crystal  space group  case  functional  result  measured
Ba3Mn2As2Te2  I4/mmm  -  HSE  calculated band gap E_g 1.53 eV  -
ordered Sn0.8Ge0.2  Imma, No. 74  (015) face  r²SCAN  work function 4.62 eV  -
MnFe2TcO6  R3, No. 146  (0001) face  r2SCAN+U  surface energy γ 1.12 J m⁻²  -
Y2ZrGeSe6  P21/c  -  HSE06+D3  enthalpy of formation -1.61 eV atom⁻¹  -
Fe3RuAl4  I4/mmm, No. 139  double counting: fixed, bands: r2scan, kelvin: 300  r2SCAN+DMFT at 300 K with a fixed double counting, paramagnetic  DMFT-calculated electronic gap of the paramagnet 0.0 eV; largest long-lived local moment along one axis in paramagnetic DMFT 0.63 μB; largest instantaneous local magnetic moment along one axis from DMFT 1.81 μB  -
BaMgSn2Se6  P-62m, No. 189  -  r²SCAN  magnetic moment 0.00 μB per atom  -
Ni2ZnAs2  I4/mmm, No. 139  -  r2SCAN+rVV10  magnetic moment 0.00 μB per atom  -
tetragonal MoO2  -  -  HSE  enthalpy of formation -1.85 eV atom⁻¹  formation enthalpy = -130 kcal/mol (tetragonal, TiO2 type, 298 K)
CaGa5Si3  Pm, No. 6  -  r²SCAN  mass density 4.33 g cm⁻³; signed distance to the hull of all other phases (positive above) 132 meV per atom; atomisation energy per atom 3.47 eV atom⁻¹; total density of states (TDOS) at E_F 0.09 per eV per atom  -
Ti3MnFe2C  Fd-3m, No. 227  double counting: fixed, bands: pbesol, kelvin: 600  PBEsol+DMFT at 600 K with a fixed double counting  percentage of magnetic-ion-derived states at the poorer edge of the DMFT gap E_g, reported as 0 if E_g is zero or set by a wide band 0.00 %  -
NiCuSi2  P-4m2, No. 115  -  r²SCAN  atomic volume 13.1 Å^3/atom  -
Ag2CuSbO4  P2/c  -  r2SCAN+rVV10  enthalpy of formation -0.86 eV atom⁻¹  -
YFeAl  Imma  -  r²SCAN  enthalpy of formation -0.27 eV atom⁻¹  -
Li4ZrO3(O2)  C2/m, No. 12  -  r2SCAN+rVV10  enthalpy of formation -2.41 eV atom⁻¹  -
AgPSe  Pnma, No. 62  -  r2SCAN+rVV10  elastic shear modulus 11 GPa; Young's modulus E 30 GPa  -
Cu3In2O6  C2/m, No. 12  -  HSE  enthalpy of formation -1.04 eV atom⁻¹  -